First-principles data

Task: estimate the LAK on r²SCAN geometries result for an In atom (with a share of the trapped electrons; neighbours O at 2.18, 2.19 and 2.29 Å; H at 1.86 Å; nearest metal Ga at 2.76 Å; 1.4 Å from the defect) at an O vacancy with one H 2.5 Å away (charge -1; as H on metal; the missing O was bonded to 2 In and 1 Ga; the metals nearest to the vacant site are In at 1.4 Å, Ga at 1.6 Å, In at 2.2 Å, In at 3.2 Å and In at 3.5 Å) in amorphous mixed oxide of indium, gallium and zinc in the atomic proportions 10:1:1 (remark: such values missed their lab check, which had only other elements; a learned potential made the glass; metals trap two of the electrons, and in HSE06 such forms are almost never as stable as charge +1).
Answer: QCC C_Q for In-115 199 MHz and electric field gradient asymmetry parameter 0.35